DFT results

optB88-vdW gives Ge3Si5 (space group R3m) (in the Sn3Si5 lattice) (remark: doubtful: the gap is so narrow that the bands may be crossed or inverted) a calculated Eg of 0.03 eV. DD-RSH-CAM predicts that 2H-WS2 (space group P6_3/mmc) has a calculated Eg of 1.56 eV. Measurements on it find a band gap of 1.3 eV (2H, bulk). optB86b-vdW predicts that In2S (space group Cmcm) (-1.5% (001) biaxial strain) has a calculated Eg of 0.00 eV. revM06 gives Sr3ZnN2O (space group P4/mmm) (on the lattice of Ba3ZnN2O) a calculated Eg of 2.65 eV. SCAN predicts that CsAgSnCl6 (space group P312) ([11-20], [1-100] shear strain component = +6.75%) has a calculated Eg of 2.21 eV. HSE06 predicts that NbAsS (space group Immm) has a calculated Eg of 0.00 eV. LDA gives SnGeSi (space group P3m1) a calculated Eg of 0.00 eV. HSE06 predicts that Ir2SnGeTe8 (space group P-1) has a calculated Eg of 0.00 eV. PBEsol+D3(BJ) predicts that Te2Se (space group R3m) (-1.2% biaxial strain in the (0001) plane) has a calculated Eg of 0.41 eV. r2SCAN gives V3PdCu (space group Fmm2) a calculated Eg of 0.00 eV. r2SCAN gives InGaAlN3 (space group P3m1) (-2% (11-20) biaxial strain) a calculated Eg of 1.26 eV. HISS predicts that Na3Ba2CaP2Bi (space group Amm2) has a calculated Eg of 1.55 eV. PBEsol predicts that CrB-type NiB ([010], [100] shear strain component = +1.5%) has a calculated Eg of 0.00 eV. Experiment gives unstrained NiB (Cmcm) a band gap of 0 eV (metallic, no gap). LDA predicts that BaMgAl (space group I4/mmm) (ε_[110] = +2%, uniaxial) has a calculated Eg of 0.00 eV. HSEsol gives V8Rh (space group I4/mmm) a calculated Eg of 0.00 eV. HSE06 gives AgAlO2 (space group P6_3/mmc) ([11-20], [0001] shear strain component = +2.25%) a calculated Eg of 2.88 eV. Experimentally, unstrained AgAlO2 (orthorhombic β, Pna21) has a band gap of 2.95 eV. r²SCAN+rVV10 gives MoSTe (space group P-6m2) a calculated Eg of 0.00 eV. HSE06 gives MoWS6 (space group P4/n) a calculated Eg of 1.89 eV. HSEsol gives NbAu3 (space group R-3m) (remark: doubtful: it relaxed to a cell whose proportions differ from the given one's by over 8%) a calculated Eg of 0.00 eV. rev-vdW-DF2 predicts that RbTlCuAuI4 (space group C2) has a calculated Eg of 1.95 eV. HISS gives Zr2Pt2GaBi (space group I-42d) a calculated Eg of 1.27 eV. DD-r²SCANH predicts that InGa3O6 (space group Cm) has a calculated Eg of 4.96 eV. As measured, (In0.25Ga0.75)2O3 (alloy) has a band gap of 4.55 eV (PLD film). BLYP predicts that CaZnGa2Al (space group I-4m2) (+3% biaxial strain in the (001) plane) has a calculated Eg of 0.00 eV. DD-r²SCANH predicts that NOF (space group P2_12_12_1) (external pressure of 4.5 GPa) (remark: doubtful: the cells may differ in a second way, such as a distortion that only some of them made, so their differences needn't come from the stated change) has a calculated Eg of 5.86 eV. PBEsol predicts that HgZn2Te3 (space group C2) has a calculated Eg of 0.37 eV. GW (G0W0@r²SCAN) predicts that In2GaF5 (space group I4mm) has a calculated Eg of 4.82 eV. optB88-vdW gives Y4RuCo (space group I422) a calculated Eg of 0.00 eV. CAM-B3LYP predicts that Zn3InAlS6 (space group R3) has a calculated Eg of 5.94 eV. PBEsol gives NbMoSi4C6 (space group Pmm2) a calculated Eg of 0.00 eV. rMS-RPBEl gives Y2MoAl3 (space group R-3m) (in the Sc2MoAl3 lattice) a calculated Eg of 0.00 eV. DD-RSH-CAM+SOC predicts that BaSrWMoO8 (space group I-4) has a calculated Eg of 7.69 eV. HSE12s predicts that InRh2Si (space group P4/mmm) (in the MgRh2Si lattice) has a calculated Eg of 0.00 eV.